Simulation summary

rhombohedral PbGe4Se3Te2 (space group R3m, rhombohedral), +2.4% biaxial strain in the (0001) plane by DFT-r2SCAN → hole eff. mass (directional harmonic avg.) 0.191 m_0, strain-induced change in total energy 7.662 meV per atom, mean in-plane stress (negative in compression) 1.944 GPa
orthorhombic Y2NBr3 (space group Ibam, orthorhombic), at 4.5 GPa by DFT-PBEsol → hole eff. mass (directional harmonic avg.) 0.588 m_0
orthorhombic CsGaSeTe (space group Fmmm, orthorhombic) by DFT-PBEsol → hole eff. mass (directional harmonic avg.) 0.461 m_0
tetragonal HfWO5 (space group I4mm, tetragonal) by DFT-PBE (remark: doubtful) → hole eff. mass (directional harmonic avg.) 1.541 m_0
trigonal AlB3N4 (space group P3m1, trigonal) by DFT-PBE (remark: doubtful) → hole eff. mass (directional harmonic avg.) 0.994 m_0
monoclinic ZrPtS4 (space group P2/m, monoclinic), -2% biaxial strain in the (100) plane by PBE+D3(BJ) → hole eff. mass (directional harmonic avg.) 0.529 m_0, strain-induced change in total energy 7.734 meV per atom, mean in-plane stress (negative in compression) -3.041 GPa
orthorhombic HfZrO3Se (space group Pmm2, orthorhombic) by vdW-DF-C09 (remark: doubtful) → hole eff. mass (directional harmonic avg.) 0.929 m_0
monoclinic GeSiO4 (space group P2, monoclinic), on the lattice of SnSiO4 by DFT (LDA) → hole eff. mass (directional harmonic avg.) 3.215 m_0
TaNbN2 (space group C2), -1.2% uniaxial strain along [100] by WC (remark: doubtful) → hole eff. mass (directional harmonic avg.) 0.791 m_0
fluorite titanium(IV) oxide (space group Fm-3m, cubic) by DFT-r2SCAN → hole eff. mass (directional harmonic avg.) 0.565 m_0 [experiment: TiO2 (anatase, I41/amd): hole mass = 0.8 m_e (298 K)]
Ge3SSeTe (space group P3m1) by DFT (LDA) (remark: doubtful) → hole eff. mass (directional harmonic avg.) 0.125 m_0
Ba2BiTaO6 (space group R-3), -3% biaxial strain in the (0001) plane, other dimensions held by DFT-PBEsol → hole eff. mass (directional harmonic avg.) 0.387 m_0
tetragonal Pb2TiSnO6 (space group P4/mmm, tetragonal) by DFT (LDA) → hole eff. mass (directional harmonic avg.) 0.476 m_0
Ba2Sb2O5 (space group P21/c) by WC (remark: doubtful) → hole eff. mass (directional harmonic avg.) 1.294 m_0
orthorhombic Ca2BiTaO6 (space group Pmm2, orthorhombic) by DFT-PBE (remark: doubtful) → hole eff. mass (directional harmonic avg.) 1.226 m_0
monoclinic InGaP2 (space group Cm, monoclinic), +0.75% uniaxial strain along [100] by r²SCAN+D4 → hole eff. mass (directional harmonic avg.) 0.227 m_0
LaScO3 (space group R-3c), on the lattice of LaLuO3 by DFT (LDA) → hole eff. mass (directional harmonic avg.) 0.838 m_0
tetragonal PbCd2F6 (space group I4/mmm, tetragonal) by DFT-PBEsol → hole eff. mass (directional harmonic avg.) 3.803 m_0
monoclinic Ga3AlP3As (space group Cm, monoclinic), +2% biaxial strain in the (001) plane by DFT-r2SCAN → hole eff. mass (directional harmonic avg.) 0.221 m_0
monoclinic CdMnSe2 (space group Cm, monoclinic) by LAK (remark: doubtful) → hole eff. mass (directional harmonic avg.) 0.670 m_0
calcite CaCO3 (space group R-3c) by DFT-r2SCAN → hole eff. mass (directional harmonic avg.) 2.665 m_0
cubic strontium titanium trioxide, +2% biaxial strain in the (001) plane by DFT (LDA) (remark: doubtful) → hole eff. mass (directional harmonic avg.) 1.218 m_0
beta-lithium metagallate, -1% uniaxial strain along [010] by DFT-PBEsol → hole eff. mass (directional harmonic avg.) 1.058 m_0, strain-induced change in total energy 0.432 meV per atom, uniaxial stress σ (positive in tension) -1.056 GPa
orthorhombic K3TaNb2O9 (space group Amm2, orthorhombic), +1.5% biaxial strain in the (100) plane by DFT-PBEsol (remark: doubtful) → hole eff. mass (directional harmonic avg.) 1.626 m_0
orthorhombic Pd3Nb2Se8 (space group Pbam, orthorhombic) by DFT-PBE (remark: doubtful) → hole eff. mass (directional harmonic avg.) 0.819 m_0
cubic perovskite yttrium monoaluminate (space group Pm-3m, cubic) by DFT-r2SCAN → hole eff. mass (directional harmonic avg.) 0.766 m_0
orthorhombic TaMo2ReS8 (space group Pmm2, orthorhombic), +2% biaxial strain in the (010) plane, other dimensions held by DFT (LDA) → hole eff. mass (directional harmonic avg.) 0.642 m_0
trigonal MgZn3O4 (space group P3m1, trigonal), at 12 GPa by DFT-PBEsol → hole eff. mass (directional harmonic avg.) 0.746 m_0
Sr2ZrSnO6 (space group P4/mcc) by DFT-PBE (remark: doubtful) → hole eff. mass (directional harmonic avg.) 2.337 m_0
tetragonal Pb2SnHfO6 (space group P4/mmm, tetragonal) by DFT-PBEsol (remark: doubtful) → hole eff. mass (directional harmonic avg.) 1.624 m_0
alpha-BeCl2 (space group Ibam) by r²SCAN+D3(BJ) → hole eff. mass (directional harmonic avg.) 2.853 m_0
Ge2SSe (space group P21/m) by PW91 → hole eff. mass (directional harmonic avg.) 0.476 m_0